Task: estimate the r²SCAN+rVV10 result for Ni-alloyed Al(111), with a top-layer Ni fraction of 0.25 (remark: the clean slab's structure differs between functionals; the added element's arrangement is assumed).
Answer: work function 4.10 eV